Simulation summary

Task: estimate the r²SCAN+U result for NbFe9O16 [Pc, No. 7].
Answer: largest atom-resolved magnetic moment 3.96 μ_B, magnetisation μ0M 0.00 T and E(lowest non-FM order) − E(FM) -144 meV per magnetic atom